First-principles data

With r²SCAN, we obtain for a neutral Al-on-Sc antisite in ScCoAl5 (P4/mmm) (28-atom cell) an average nearest-neighbor outward relaxation at the defect site of -0.027 Å and a maximum atomic displacement in the host lattice of 0.065 Å.
With r²SCAN, we obtain for a neutral Mg-on-Zn antisite defect in ordered Mg<sub>0.4</sub>Cd<sub>0.4</sub>Zn<sub>0.2</sub>Te (Cm) (40-atom supercell) an average nearest-neighbor outward relaxation at the defect site of 0.096 Å and a maximum atomic displacement in the host lattice of 0.107 Å.
With r²SCAN, we obtain for a neutral Ba vacancy in Ba3Cr2S6 (R-3c) (44-atom cell) (remark: not the ground state) an average nearest-neighbor outward relaxation at the defect site of 0.069 Å and a maximum atomic displacement in the host lattice of 0.146 Å.
With rVV10, we obtain for a neutral Br vacancy (site 3 of 8) in Ca2HfThBr12 (Pmm2) (32-atom cell) an average nearest-neighbor outward relaxation at the defect site of 0.168 Å and a maximum atomic displacement in the host lattice of 0.219 Å.
With r²SCAN, we obtain for a neutral Pd-on-Bi antisite defect in BiPdMg<sub>2</sub> (P4/mmm) (32-atom supercell) an average nearest-neighbor outward relaxation at the defect site of -0.172 Å and a maximum atomic displacement in the host lattice of 0.518 Å.
Calculations on a neutral W vacancy in TaW2Mo3 (P4/mmm) (24-atom cell) with r²SCAN yield an average nearest-neighbor outward relaxation at the defect site of -0.019 Å and a maximum atomic displacement in the host lattice of 0.032 Å.
With r²SCAN, we obtain for a neutral Mo vacancy in YMo6Se8 (R-3) (30-atom cell) an average nearest-neighbor outward relaxation at the defect site of -0.035 Å and a maximum atomic displacement in the host lattice of 0.389 Å.
Calculations on a neutral Ti-on-W antisite defect (site 1 of 3) in W<sub>5</sub>Ta<sub>6</sub>Ti (Immm) (24-atom supercell) with r²SCAN yield an average nearest-neighbor outward relaxation at the defect site of 0.031 Å and a maximum atomic displacement in the host lattice of 0.051 Å.
Calculations on a neutral vacancy on the Sc sublattice (site 2 of 3) in Cu<sub>4</sub>Sc<sub>3</sub>Y (P4/mmm) (32-atom supercell) with r²SCAN yield an average nearest-neighbor outward relaxation at the defect site of 0.028 Å and a maximum atomic displacement in the host lattice of 0.232 Å.
With r²SCAN, we obtain for a neutral Rb vacancy in Rb2CN2 (C2/m) (35-atom cell) an average nearest-neighbor outward relaxation at the defect site of -0.047 Å and a maximum atomic displacement in the host lattice of 1.654 Å.
Calculations on a neutral vacancy on the Ir sublattice in IrGe<sub>2</sub> (C2/m) (36-atom supercell) with r²SCAN yield an average nearest-neighbor outward relaxation at the defect site of -0.009 Å and a maximum atomic displacement in the host lattice of 0.161 Å.
With r²SCAN, we obtain for a neutral Cu-on-Zn antisite defect in ZnCuTi<sub>6</sub> (P4/mmm) (32-atom supercell) an average nearest-neighbor outward relaxation at the defect site of -0.010 Å and a maximum atomic displacement in the host lattice of 0.017 Å.
With r²SCAN, we obtain for a neutral vacancy on the Se sublattice in TiAg<sub>2</sub>MgSe<sub>4</sub> (I-4) (32-atom supercell) an average nearest-neighbor outward relaxation at the defect site of -0.694 Å and a maximum atomic displacement in the host lattice of 1.235 Å.
With HSE06, we obtain for a neutral vacancy on the Sc sublattice (site 2 of 2) in BiSc<sub>2</sub>LiO<sub>6</sub> (R3) (40-atom supercell) an average nearest-neighbor outward relaxation at the defect site of 0.202 Å and a maximum atomic displacement in the host lattice of 0.940 Å.
With r²SCAN, we obtain for a neutral As-on-Al antisite defect in ordered In<sub>0.75</sub>Al<sub>0.25</sub>As (P3m1) (32-atom supercell) an average nearest-neighbor outward relaxation at the defect site of 0.103 Å and a maximum atomic displacement in the host lattice of 0.149 Å.
With r²SCAN, we obtain for a neutral vacancy on the Ir sublattice in CuIrMo<sub>6</sub> (Pm-3) (32-atom supercell) an average nearest-neighbor outward relaxation at the defect site of -0.055 Å and a maximum atomic displacement in the host lattice of 0.055 Å.
With r²SCAN, we obtain for a neutral vacancy on the P sublattice (next to 3 Al and 1 In) in Al<sub>3</sub>In<sub>3</sub>P<sub>2</sub>Sb<sub>4</sub> (P1) (24-atom supercell) an average nearest-neighbor outward relaxation at the defect site of -0.128 Å and a maximum atomic displacement in the host lattice of 1.005 Å.
Calculations on a neutral vacancy on the Ge sublattice in Fe<sub>3</sub>ZrGe<sub>2</sub> (P6<sub>3</sub>/mmc) (36-atom supercell) with r²SCAN yield an average nearest-neighbor outward relaxation at the defect site of -0.458 Å and a maximum atomic displacement in the host lattice of 0.491 Å.
Calculations on a neutral Sr vacancy in Sr2ScSbO6 (I4/m) (30-atom cell) with r²SCAN yield an average nearest-neighbor outward relaxation at the defect site of 0.065 Å and a maximum atomic displacement in the host lattice of 0.260 Å.
Calculations on a neutral vacancy on the Cd sublattice (next to 1 S and 3 Se) in ordered Mg<sub>0.5</sub>Cd<sub>0.5</sub>S<sub>0.5</sub>Se<sub>0.5</sub> (Pm) (32-atom supercell) with HSE06 yield an average nearest-neighbor outward relaxation at the defect site of -0.370 Å and a maximum atomic displacement in the host lattice of 0.895 Å.
With PBEsol, we obtain for a neutral vacancy on the Pt sublattice (site 1 of 2) in Pt<sub>6</sub>RhMn (I4/mmm) (32-atom supercell) an average nearest-neighbor outward relaxation at the defect site of -0.054 Å and a maximum atomic displacement in the host lattice of 0.067 Å.
Calculations on a neutral Ta vacancy in TaWMo2C4 (P3m1) (32-atom cell) with r²SCAN yield an average nearest-neighbor outward relaxation at the defect site of 0.084 Å and a maximum atomic displacement in the host lattice of 0.100 Å.
With r²SCAN+D3(BJ), we obtain for a neutral S-on-Se antisite defect (site 2 of 4) in ordered SnS<sub>1.2</sub>Se<sub>0.8</sub> (P3m1) (45-atom supercell) an average nearest-neighbor outward relaxation at the defect site of -0.036 Å and a maximum atomic displacement in the host lattice of 0.038 Å.
Calculations on a neutral vacancy on the Mn sublattice in Cu2Sb-type AlMnGe (24-atom supercell) with r²SCAN yield an average nearest-neighbor outward relaxation at the defect site of -0.036 Å and a maximum atomic displacement in the host lattice of 0.081 Å.